At the GGA-PBEsol level, Sc8Ge4TeSe3 (space group R-3m) (remark: without LO-TO splitting) shows a highest zone-center phonon frequency of 279 cm⁻¹.
According to HSE, NaMnPO5 (space group P-1) (+4.5% shear strain between [001] and [010]) has a theoretical smallest direct gap of 2.374 eV and a largest spin moment on one atom of 2.754 μB.
At the HSE level, NbIr2Co (space group P4/mmm) shows a theoretical band gap of 0.00 eV.
According to HISS, Sr2Se3 (space group P-1) has a theoretical band gap of 2.31 eV.